DFT results

## RbIrF$_6$ (space group R-3m)
LDA results
largest local spin magnetic moment μ$_{spin}$: 0.858 μ_B

## LaCuTa2O7Cl (space group P4/mmm)
HSE12s results
largest local spin magnetic moment μ$_{spin}$: 0.839 μ_B
measured: LaCuTa2O7Cl (phase not stated): ordered moment 0.69 μB (for Cu, neutron diffraction)